DFT results

- Cu5Ni in No. 38, neutral Cu vacancy (site 3 of 5), 36-atom cell: r2SCAN meta-GGA DOS within ~0.4 eV of EF 0.501 states/eV per atom
- ZnRh3La2P4 in No. 115: HSEsol DOS within ~0.4 eV of EF 0.264 states/eV per atom